First-principles data

α-cristobalite SiO2(101) with 4.9 single silanols per nm², band of the Hf-O stretch of OH bonded to Hf (mixed with the bend of OH bonded to Hf; the 2nd highest in wavenumber of 3 such; one mode per cell) at the reacting site after the step O-HfCl(OH)2* + H2O → O-Hf(OH)3* + HCl (earlier: HfCl4 binds at O-H and loses Cl as HCl, then H2O replaces the grafted group's Cl with OH, releasing HCl (twice)), 1.6 nm² cell; PBEsol (remark: not checked against measurements; the product may have lower forms); IIR per cell (E ⊥ surface) 1.0 km/mol